DFT results

NH2- and NH-covered beta-phase Si3N4(0001) (6.0 and 6.0 per nm², respectively), surface N atom (bonded to H and Si, and to Zr of the adsorbate; accepting an H bond from N, donating an H bond to N; 0.1 Å above the adsorbate-free surface's top heavy atom) beside the adsorbed product of the step N-H* + Zr(NEtMe)4 → N-Zr(NEtMe)3* + HNEtMe, coverage 0.67 per nm² by HSE06 ΔSCF on r2SCAN+rVV10 geometries (remark: its lab check passed, but had no case like this; the product may have lower forms) => EB(N 1s) (adsorbate-free surface E_vac = 0, calibrated to one experimental line) 400.23 eV, N 1s binding energy shift relative to the substrate peak -0.21 eV
lone yttrium atom on a free-standing one-layer 1T-PtSe2 membrane with two Se vacancies, one in each face and as near each other as possible by rev-vdW-DF2 on r2SCAN+rVV10 geometries (remark: not checked against measurements; a trap on the path costs more to leave; leaving the opening costs more) => energy barrier for passing through the monolayer from the landing site 0.58 eV
a bilayer of HfSSe (Se-Hf-S from the bottom) on ZrS2 in AbC CaB stacking, sites lettered from the bottom, anions in capitals, strained to a common lattice by optB86b-vdW (remark: not checked against measurements; sensitive to the choice of valence shells) => stacking energy relative to AbC AbC 80.59 meV per unit cell, interlayer spacing d (between the facing atomic planes) 3.545 Å
clean AlN(0001)-2×2 with Al adatoms, reaction N2H4(g) → NH2* + NH2* (dissociative adsorption; NH2 goes to the Al adatom and NH2 to the Al rest atom) at an adatom and the nearest rest atom (bare Al and bare Al), 1.00 nm² cell by RPBE//r2SCAN+rVV10 (remark: r2SCAN+rVV10 missed its lab check on barriers) => transition-state energy relative to the separated reactants -0.62 eV, activation energy of the reverse reaction 3.54 eV
trigonal tantalum hemicarbide (Ta2C) (space group P-3m1, No. 164), magnesium at the tantalum position, rich limits set by the pure elements or spontaneous vacancies, ignoring other compounds by r2SCAN meta-GGA (remark: not checked against measurements) => Mg impurity formation energy in the Ta-rich limit, referenced to bulk Mg 2.27 eV, Mg impurity formation energy in the C-rich limit, referenced to bulk Mg 1.17 eV
gas-phase protolysis YCp3 + HCOOH → Y(HCOO)Cp2 + CpH by PW6B95-D3(BJ)//ωB97X-D3(BJ) (remark: the same calculation in ωB97M-V missed its lab check on activation energies) => activation enthalpy at 298 K relative to the separated reactants on the singlet surface -26.1 kJ/mol
In-La co-doped h-BN-like AlN (12.5% In, 12.5% La of cation sites), constrained to be planar, stress-free, one quasi-random Al36In6La6N48 cell by HSE06 on r2SCAN+rVV10 geometries (remark: not checked against measurements) => valence band offset relative to the wurtzite phase (anion-aligned) 0.80 eV, CBM relative to wurtzite CBM (aligned at the anions) 0.10 eV
a-InGaZnO (In:Ga:Zn = 4:2:3), Zn atom (bonded to 4 O; 3.77 Å from the defect) at an O vacancy holding one H (charge -1; as H on metal; the missing O was bonded to 1 In, 1 Ga and 2 Zn; nearest metals Ga at 1.7 Å, Zn at 1.9 Å, Zn at 1.9 Å, In at 2.6 Å and Ga at 3.2 Å) by HSE06 on r2SCAN geometries (remark: such values missed their lab check; a learned potential made the glass; metals trap two of the electrons, and in HSE06 such forms are almost never as stable as charge +1) => ⁶⁷Zn quadrupolar coupling constant C_Q -19.9 MHz
MoCl4 adsorbed on Mo(321) with an B precoverage of 16.2 nm⁻², 1.11 nm² cell by r2SCAN+rVV10//rev-vdW-DF2 (remark: the same calculation in rev-vdW-DF2 missed its lab check on clean surfaces; a pose with a barely broken bond is lower; an adsorbed state may be short-lived; it may split as it lands; the search may have missed a lower arrangement of the layer) => chemisorption or physisorption energy (negative if bound) -3.32 eV, change in adsorption energy relative to the clean surface (positive = weaker binding) 2.89 eV
Si(100)-(2×1) surface with one NH2 and one H per dimer (all NH2 on the same side of the dimer row), etch step (*Si)2(*SiH)Si(NH2) + HBr(g) → (*Si)2SiBr(NH2) + *SiH2 (HBr breaking the Si-Si dimer bond), 1.18 nm² cell by RPBE//r2SCAN+rVV10 (remark: r2SCAN+rVV10 missed its lab check on barriers; a higher saddle may lie on the way) => transition-state energy relative to the separated reactants 0.92 eV, reverse barrier height 1.13 eV
LaF3 (0001) surface, ligand transfer F* + CCl4 → Cl* + CFCl3, which hands Cl to a top La atom (originally bonded to 9 F), 1.33 nm² cell by RPBE//r2SCAN+rVV10 (remark: not checked against measurements) => reactant adsorption energy before reaction (negative means binding) 0.29 eV
HfN (space group Fm-3m), free-standing 1.17 nm thick (111) film, 9 atomic layers, both faces Hf-terminated, 300 K, current along [10-1] by RPBE on rescaled r2SCAN geometries (remark: not checked against measurements; functionals differ widely on its moments) => width-normalized ballistic conductance 10.2 G₀/nm, ballistic conductance per unit cross-sectional area 0.667 ×10¹⁵ S/m², ballistic G/A as a fraction of the bulk value 0.590, electrical conductivity normalized to the bulk value for the same constant relaxation time 0.220, majority-spin ballistic conductance fraction G_maj/(G_maj + G_min) 45 %